Calculated properties

crystal & case & theory & remark & thermodynamic threshold (T = 0 K) [eV] \\
\hline
gas-phase ion-pair formation e⁻ + C5Me5H → C5Me5⁺ + H⁻ + e⁻ & parent molecule: pentamethylcyclopentadiene & CCSD(T)//ωB97X-D3(BJ) & not checked against measurements & 9.63 \\
gas-phase dissociative electron attachment e⁻ + TeCl(NEt2) → TeCl + NEt2⁻ & - & CCSD(T)//ωB97X-D3(BJ) & not checked against measurements & 1.29 \\
gas-phase ion-pair formation e⁻ + WO2(NEt2)2 → WO2(NEt2)⁻ + NEt2⁺ (rearranged) + e⁻ & - & B2GP-PLYP-D3(BJ)//ωB97X-D3(BJ) & not checked against measurements & 7.47 \\
gas-phase dissociative electron attachment e⁻ + SbMe2(tBu) → SbMe2⁻ + tBu & - & r2SCAN-D4//ωB97X-D3(BJ) & not checked against measurements & 1.09 \\